Sr6P3O2 (space group I4/mmm) by r²SCAN+rVV10 → 3p-projected electron count per P site in the occupied bands 4.8, occupied P 3p band centre relative to EF -0.69 eV, 2p-projected electron count per O site in the occupied bands 5.4, occupied O 2p band centre relative to EF -2.26 eV
Sm3SbO7 (space group Cmcm) by DFT (r2SCAN) → 2p-projected electron count per O site in the occupied bands 5.0, centre of gravity of the occupied O 2p states with respect to the top of the valence band -2.04 eV